Simulation summary

(100)-oriented Br$_{5}$Cs$_{2}$FRe surface (I4mm), 11.2 Å film; PBEsol (remark: not the ground state); highest spin moment of any atom 1.512 μB
O$_{6}$Sc$_{2}$TiV (R3); r2SCAN (remark: not the ground state); highest spin moment of any atom 2.098 μB
(010)-oriented AgCoF$_{4}$ surface (Cmmm), 10.9 Å film; PBEsol (remark: not the ground state); highest spin moment of any atom 2.914 μB
FeTa2S6 (C2/m); HSE06; highest spin moment of any atom 2.529 μB
LiNbO3-type zinc metatitanate (R3c), Re$_{\mathrm{Ti}}$, 1 in 8; r²SCAN+rVV10 (remark: doubtful: differences from other cells or methods may come from unequal k-meshes, smearings or other settings); highest spin moment of any atom 1.614 μB
ScCoCuIn (F-43m); PBEsol (remark: doubtful); highest spin moment of any atom 0.194 μB
BiO$_{6}$Pb$_{2}$Ru, (001) film, about 8 Å thick (on the ordered crystal's own axes), with Ba for the outermost Pb; r2SCAN; highest spin moment of any atom 1.939 μB
cesium manganese tribromide (CsMnBr$_{3}$) (P6$_{3}$/mmc); r2SCAN (remark: not the ground state); highest spin moment of any atom 4.600 μB; orbital part of the moment on the most strongly magnetic element 0.013 μB [measured: ordered moment 3.5 μB (CsNiCl3 type, for Mn, 4.5 K)]
nickel stannate (NiSnO$_{3}$) (R3c); PBEsol+U; highest spin moment of any atom 1.726 μB
AcScO3 (Imma), Zr substituting for Ac, 1 in 8; LDA (remark: doubtful: differences from other cells or methods may come from unequal k-meshes, smearings or other settings); highest spin moment of any atom 0.551 μB
Bi$_{2}$MnSr (C2), neutral V$_{\mathrm{Mn}}$ (site 1 of 2), 32-atom cell; HSE06; highest spin moment of any atom 4.246 μB
CoErIn$_{5}$ (P4/mmm), Cu$_{\mathrm{Co}}$, 1 in 4; r2SCAN; highest spin moment of any atom 2.697 μB
O$_{4}$TiV (Pmc2$_{1}$); r2SCAN; highest spin moment of any atom 0.799 μB
Rb$_{2}$S$_{6}$Tb$_{3}$Tl (C2/m); HISS; highest spin moment of any atom 5.986 μB
Ba$_{2}$N$_{2}$Ni (I4/mmm); BEEF-vdW; highest spin moment of any atom 0.943 μB
CrK$_{3}$O$_{8}$ (I$\bar{4}$2m); OFR2; highest spin moment of any atom 1.130 μB